Q: What does DFT-PBE give for a neutral O interstitial in Ba2BiTaO6 in Pm (30-atom cell, from the pure elements)?
A: The E_form is -0.93 eV.

Q: What does DFT-r2SCAN give for an ultrathin sheet of GeSb₄SnTe₈ in P2/m (1L)?
A: The calculated band-gap energy is 0.68 eV.